{"formula": "bare, unpassivated (110) GaAs", "case": "surface Ga atom (bonded to 3 As, and to O of the adsorbate; 0.4 Å below the adsorbate-free surface's top heavy atom) beside intact adsorbed hexafluoroacetylacetone (enol), surface coverage 0.74 nm⁻²", "xc": "PBEsol ΔSCF on r2SCAN+rVV10 geometries", "remark": "its lab check passed, but had no case like this; its calibration, in a metal, may not carry over", "Ga 2p3/2 BE (vs. E_vac of the adsorbate-free surface, one-point calibration to experiment) [eV]": 1121.67}
{"formula": "clean (100) surface of germanium with p(2×2) ordering of buckled dimers", "case": "Ga atom (bonded to 3 C, and to Ge of the surface) of intact adsorbed GaMe3, surface coverage 0.78 nm⁻²", "xc": "r2SCAN ΔSCF on r2SCAN+rVV10 geometries", "remark": "its lab check passed, but had no case like this; its calibration, in a metal, may not carry over; at best metastable, as a reacted form is lower", "Ga 2p3/2 BE (vs. E_vac of the adsorbate-free surface, one-point calibration to experiment) [eV]": 1120.20}